Cu2Co3Pt (space group Cmmm) | revPBE (remark: doubtful: it includes the strain energy of another functional's geometry) | formation energy per atom 0.22 eV per atom
GeSnO3 (space group Pm-3m) | MACE-MPA-0 (machine-learned potential) | formation energy per atom -1.13 eV per atom
In3Al2BP6 (space group Cm) | rSCAN (remark: doubtful: it includes the strain energy of another functional's geometry) | formation energy per atom -0.33 eV per atom
Cr3Pt (space group P63/mmc) | AM05 (remark: doubtful: it includes the strain energy of another functional's geometry) | formation energy per atom 0.00 eV per atom
PtNiCu2Al4 (space group Pmmm) | GGA-PBE (remark: doubtful: it includes the strain energy of another functional's geometry) | formation energy per atom -0.49 eV per atom
Hf3Ta (space group Pmm2) | GGA-PBEsol | formation energy per atom 0.13 eV per atom
monoclinic HfO2 | revPBE (remark: doubtful: it includes the strain energy of another functional's geometry) | formation energy per atom -3.32 eV per atom; vs lab value: formation enthalpy = -1144.7 kJ/mol (monoclinic, 298 K)
SiCO4 (space group P4/nbm) | GGA-PBE | formation energy per atom -0.90 eV per atom